Simulation summary

Q: What does PBEsol give for Ba3SrPt3 (space group R-3)?
A: The formation energy from the elements is -0.63 eV atom⁻¹.

Q: What does PBEsol+SOC give for 2H-tin disulfide (space group P-3m1)?
A: The calculated largest energy gap near the Fermi level is 1.352 eV and the calculated highest occupied to lowest unoccupied eigenvalue gap is 1.352 eV.
In the lab, SnS2 (P-3m1) shows a band gap of 2.2 eV (n-type).

Q: What does GW (G0W0 from HSE06) give for 6H-Ba4Ta2O9 (space group P63/m)?
A: The calculated largest energy gap near the Fermi level is 5.872 eV and the calculated highest occupied to lowest unoccupied eigenvalue gap is 5.872 eV.

Task: estimate the PBEsol result for N substituting for O in La2Y2Ge2O (space group I4/mmm) (1 in 5).
Answer: substitution energy E_sub 2.49 eV